First-principles data

r2SCAN+rVV10 predicts that an antipolar Pbca Hf$_{0.5}$Zr$_{0.5}$O$_{2}$ (011) slab in vacuum (5 cation layers) (10.0 x 5.2 x 5.1 Å reference cell for hkl, interleaved Hf and Zr planes, uncovered surfaces) (remark: not checked against measurements; it may have no barrier to the lower form; only metastable) has a magnitude of the lateral cation–anion polar displacement at the film's mid-thickness of 0.027 Å and a magnitude of the out-of-plane cation–anion polar displacement at the film center of 0.016 Å.
r2SCAN+rVV10 predicts that a freestanding HfO$_{2}$ membrane with (110) faces and 6 cation layers, derived from the tetragonal P42/nmc polymorph (indices referred to a 3.6 × 3.6 × 5.2 Å cell, 1 × (2 N substituting for 3 O) per 26 Å² surface cell on each side) (remark: not checked against measurements; it may have no barrier to the lower form; only metastable) has a magnitude of the lateral cation–anion polar displacement at the film's mid-thickness of 0.133 Å and a magnitude of the out-of-plane cation–anion polar displacement at the film center of 0.000 Å.